Calculated properties

At the HSE06 level, the (001) surface of tetragonal B4 Ba1 Pt4 (#87) (3.5 Å film) (remark: doubtful: it includes the strain energy of another functional's geometry) shows a surface energy per unit area of 1.10 J/m². At the PBEsol level, tetragonal ordered Nb₂.₅Ta₀.₅Ge₂ (#83) shows a volume of 16.3 Å3/atom. According to PET-OMat-S (machine-learned potential), CaPd2PAs (I4mm) has a formation energy per atom of -0.79 eV/atom. At the PBEsol level, lithium replacing aluminum in Ti₂AlC MAX phase (#194) (1 in 8) shows a D(E) averaged from about 0.4 eV below to about 0.4 eV above EF of 0.503 states/eV per atom.